Calculated properties

r²SCAN predicts that TlWSbO6 (space group Ima2) has a mean atoms-in-molecules (AIM) charge on Tl of 0.86 e, a mean atoms-in-molecules (AIM) charge on W of 3.16 e, a mean atoms-in-molecules (AIM) charge on Sb of 3.16 e and a mean atoms-in-molecules (AIM) charge on O of -1.20 e.